Crystal, Symmetry, Case, Method, p-type carrier mobility at 900 K computed with AMSET [cm2/V·s], AMSET hole mobility along the second-best axis at 900 K [cm2/V·s], Fraction of hole scattering due to polar phonons in the pure crystal at 900 K [%], "1/τ_POP (holes, pure crystal, 900 K) [per ps]", "μ_h (p = 10¹⁹ cm⁻³, 900 K, AMSET) [cm2/V·s]", p-type conductivity at p = 10¹⁹ cm⁻³ and 900 K (AMSET) [S/cm]
K3OI, #221, "temperature: 900, bands: hse06, carriers: holes, doping: 19", "AMSET without the carriers' screening of phonons (r2SCAN's bands fitted to HSE06's, with spin-orbit coupling)", 0.0, 0.0, 97, 2381.7, 0.0, 0.00
antiperovskite Sr3BiN, -, "temperature: 900, bands: hse06, carriers: holes, doping: 19", "AMSET without the carriers' screening of phonons (r2SCAN's bands fitted to HSE06's, with spin-orbit coupling)", 30, 30, 98, 218.8, 28, 45